{"formula": "Ba2CaPbTe4", "sg": "P2/m", "xc": "DFT (PBEsol)", "incompressibility [GPa]": 37}
{"formula": "Ba2Ga2TaNbO10", "sg": "P-1", "xc": "MACE-MPA-0 (machine-learned potential)", "incompressibility [GPa]": 113}